Computed values

La2Y2Si3 (space group P-6m2), at 1.5 GPa / r²SCAN / ΔV/V -2.744 %